{"formula": "wurtzite Al0.67Sc0.33N alloyed with La at 16.7% of the cation sites", "case": "(0001) thin film, in-plane biaxial strain +2%, one Al24Sc16La8N48 quasirandom supercell, homogeneous ferroelectric switching along the path through the planar h-BN-like configuration", "xc": "r²SCAN+rVV10", "mean anion travel with respect to the cation sublattice [angstrom]": 0.897, "Z* of an anion averaged over its travel [e]": -3.08}
{"formula": "polar orthorhombic (Pca21) HfO2 with Al on 6.25% of the cation sites and compensating vacancies on 1.56% of the O sites", "case": "(111)-oriented film at -1% epitaxial strain, biaxial, one Hf30Al2O63 special quasirandom structure, uniform switching in which polar layers become spacers and vice versa", "xc": "r²SCAN+rVV10", "mean anion travel with respect to the cation sublattice [angstrom]": 0.467, "Z* of an anion averaged over its travel [e]": -1.95}
{"formula": "wurtzite AlN with Dy on 33.3% of the cation sites", "case": "stress-free, one quasi-random Al32Dy16N48 cell, uniform polarization reversal through the layered hexagonal structure", "xc": "r²SCAN+rVV10", "mean anion travel with respect to the cation sublattice [angstrom]": 1.129, "Z* of an anion averaged over its travel [e]": -2.99}
{"formula": "Ge-doped o-ZrO2 (Pca2₁) at 6.25% of the cation sites, with the dopants layered in successive adjacent cation planes perpendicular to b", "case": "zero stress, Zr30Ge2O64 supercell, homogeneous switching with the polar and spacer layers exchanging roles", "xc": "r²SCAN+rVV10", "mean anion travel with respect to the cation sublattice [angstrom]": 0.456, "Z* of an anion averaged over its travel [e]": -1.95}